Simulation summary

Q: What does r2SCAN give for an Al2Cu7MnSi2(210) slab (space group P2/c)?
A: The surface energy is 1.24 J/m2.

Q: What does HSE06 give for AcRaGe3 (space group I-42d)?
A: The volume is 31.4 Å³/atom.